O<sub>8</sub>Pb<sub>2</sub>Ti<sub>3</sub> (#12); DFT-r2SCAN; density: 6.31 g/cm³; energy above competing phases: 26 meV/atom; cohesive energy: 5.96 eV/atom
BHg<sub>3</sub>O<sub>7</sub>Sb (#33); DFT-r2SCAN; density: 7.90 g/cm³; energy above competing phases: 185 meV/atom; cohesive energy: 3.54 eV/atom
Sn<sub>3</sub>Te<sub>4</sub> (#166); optB86b-vdW; density: 6.43 g/cm³; energy above competing phases: 23 meV/atom; states at Fermi level: 0.55 per eV per atom
monoclinic HfO<sub>2</sub> (#14); DFT (LDA); density: 10.48 g/cm³; energy above competing phases: -395 meV/atom [lab value: density = 10.108 g/cm³ (monoclinic, baddeleyite type, 298 K, X-ray density)]
defect chalcopyrite CdAl2Te4 (I-4); DFT-r2SCAN; density: 4.85 g/cm³; energy above competing phases: -22 meV/atom; cohesive energy: 3.06 eV/atom [lab value: density = 5.1 g/cm³ (defect chalcopyrite, structure assignment uncertain)]
Sc2NbN (Immm); DFT-r2SCAN; density: 4.80 g/cm³; energy above competing phases: 205 meV/atom; cohesive energy: 5.72 eV/atom; states at Fermi level: 0.76 per eV per atom
ordered Sc<sub>0.25</sub>In<sub>0.75</sub>N (#8); r2SCAN+rVV10; density: 6.10 g/cm³; energy above competing phases: 88 meV/atom; cohesive energy: 4.51 eV/atom
Ti(CO3)2 (Pa-3); DFT-r2SCAN; density: 2.62 g/cm³; energy above competing phases: 39 meV/atom; cohesive energy: 6.09 eV/atom
YAuTe2 (yttrium gold telluride) (Cm, monoclinic); r2SCAN+rVV10; density: 7.53 g/cm³; energy above competing phases: 43 meV/atom; cohesive energy: 4.32 eV/atom
GeNb<sub>2</sub>Te<sub>4</sub> (#14); r2SCAN+rVV10; density: 6.90 g/cm³; energy above competing phases: -27 meV/atom; cohesive energy: 4.50 eV/atom
Ru11TcO48 (P1); r2SCAN+rVV10; density: 3.81 g/cm³; energy above competing phases: 108 meV/atom; cohesive energy: 4.32 eV/atom
antiperovskite OPbSr<sub>3</sub>; r2SCAN+rVV10; density: 5.94 g/cm³; energy above competing phases: -56 meV/atom; cohesive energy: 4.06 eV/atom; states at Fermi level: 0.00 per eV per atom
Ru36O (P-3m1), no spin; DFT-r2SCAN; density: 12.26 g/cm³; cohesive energy: 6.16 eV/atom; states at Fermi level: 0.777 per eV per atom
BaGaN (#63); DFT-r2SCAN; density: 5.38 g/cm³; energy above competing phases: 40 meV/atom; cohesive energy: 3.85 eV/atom; states at Fermi level: 0.23 per eV per atom
Ag<sub>7</sub>MgO<sub>28</sub>P<sub>8</sub> (#5); DFT-r2SCAN; density: 4.52 g/cm³; energy above competing phases: 14 meV/atom; cohesive energy: 4.63 eV/atom
B<sub>4</sub>Ta<sub>2</sub>V (#71); DFT-r2SCAN; density: 11.03 g/cm³; energy above competing phases: 50 meV/atom; cohesive energy: 7.27 eV/atom; states at Fermi level: 0.34 per eV per atom
CrFO (#31); r2SCAN+U+rVV10; density: 4.62 g/cm³; energy above competing phases: 50 meV/atom
Au<sub>2</sub>Ga<sub>2</sub>In (#194); DFT-r2SCAN; density: 10.67 g/cm³; energy above competing phases: -18 meV/atom; cohesive energy: 3.23 eV/atom; states at Fermi level: 0.32 per eV per atom
KTb2CuS4 (Cmcm); r2SCAN+rVV10; density: 5.05 g/cm³; energy above competing phases: -23 meV/atom
ZnMn2Te4 (Fd-3m); DFT-r2SCAN; density: 5.94 g/cm³; energy above competing phases: 45 meV/atom; cohesive energy: 2.89 eV/atom; states at Fermi level: 0.38 per eV per atom
AuPd<sub>2</sub>Zr<sub>2</sub> (#63); DFT-r2SCAN; density: 10.74 g/cm³; energy above competing phases: 38 meV/atom; cohesive energy: 5.30 eV/atom; states at Fermi level: 0.58 per eV per atom
CaAl12O19 (P63/mmc); DFT-r2SCAN; density: 3.79 g/cm³; energy above competing phases: 3 meV/atom; cohesive energy: 6.41 eV/atom [lab value: density = 3.79 g/cm³ (hibonite, magnetoplumbite type, theoretical density)]
high-pressure orthorhombic FeP<sub>4</sub>; DFT-r2SCAN; density: 4.24 g/cm³; energy above competing phases: 27 meV/atom; cohesive energy: 3.97 eV/atom [lab value: density = 4.22 g/cm³ (orthorhombic high-pressure (p), 298 K, X-ray density)]
Au<sub>3</sub>Sn<sub>4</sub> (#166); r2SCAN+rVV10; density: 10.72 g/cm³; energy above competing phases: 23 meV/atom; cohesive energy: 3.72 eV/atom; states at Fermi level: 0.34 per eV per atom